Co2NiAl (P4/mmm), at 3 GPa by GGA-PBEsol => magnetic moment 0.69 μB/atom
BeZnGe2As4 (I-4), strained +6.75% in shear between [100] and [001] by PET-MAD-S 1.6+D3(BJ) (machine-learned potential) => energy relative to the unstrained cell 17.51 meV/atom, shear stress 3.970 GPa
half-Heusler TiPtGe, P = 3 GPa by r²SCAN => calculated band gap 1.11 eV
KNa2ZnH5 (Immm), -0.5% biaxial strain in the (001) plane by GGA-PBEsol => calculated smallest direct gap 1.671 eV
Mn2CoSn (F-43m), ε_biax = +2% in the (111) plane, all other strains zero by optB88-vdW => density of states within about 0.2 eV of the Fermi level 1.299 states/eV per atom, mean Fermi velocity 2.114 10⁵ m/s
WVSe3Te (P3m1) by LDA+SOC => magnetic moment 0.12 μB/atom
InGa4AlSb6 (P3m1) by SOGGA => lowest optical phonon at the zone centre (negative if imaginary) 25.29 cm⁻¹
PdAgSn4 (P4/mmm) by r²SCAN => formation energy -0.10 eV/atom
Ca2PtSe (R-3m) by HSE12s => calculated band gap 1.38 eV
MoCoSi (P-62m), at the lattice parameters of TiCoSi by HISS => calculated band gap 0.00 eV
ordered Rb0.5Cs0.5InSe2 (P-6m2) by r²SCAN (remark: without LO-TO splitting) => highest zone-center phonon 207 cm-1
BaAgGe3 (I4mm) by r²SCAN+SOC => volume 23.0 Å³/atom
Sc3In2AgSe8 (R3m) by MACE-MPA-0 (machine-learned potential) => shear modulus (Hill average) 14.69 GPa, Young's modulus (Hill average) 40.21 GPa, elastic constant C11 73.62 GPa, elastic constant C12 37.41 GPa, elastic constant C13 39.27 GPa, elastic constant C33 82.57 GPa
Zr3S5Se (R3) by vdW-DF2 => formation energy -1.72 eV/atom
MgLa3Y2 (P4/mmm) by MACE-MPA-0 (machine-learned potential) => shear modulus (Hill average) 16.81 GPa, Young's modulus (Hill average) 42.90 GPa, elastic constant C11 53.52 GPa, elastic constant C12 15.64 GPa, elastic constant C13 28.47 GPa, elastic constant C33 35.69 GPa
Ba2HgP2 (I4/mmm) by GGA-PBEsol => bulk modulus 30 GPa
Lu2S3 (R-3) by GGA-PBEsol => volume 23.9 Å³/atom
Hf3ZrSn2 (P-4m2), -1% biaxial strain in the (001) plane by PET-OMat-S (machine-learned potential) => lowest optical phonon at the zone centre (negative if imaginary) 59.46 cm⁻¹
La2Ni3Ge (P-6m2) by r²SCAN+SOC => volume 20.1 Å³/atom
NbGeP (P4/nmm) by PET-MAD-S 1.6 (machine-learned potential) => bulk modulus 137 GPa
CuHg2InSe4 (Cm) by r²SCAN => bulk modulus 52 GPa
CuSn2 (Fm-3m) by GGA-PBEsol => volume 21.7 Å³/atom
B1 SrO, -2.4% biaxial strain parallel to (110) by WC => energy relative to the unstrained cell 12.44 meV/atom, mean in-plane stress, positive in tension -4.929 GPa
InGa2AlAs4 (Amm2) by r²SCAN => formation energy -0.46 eV/atom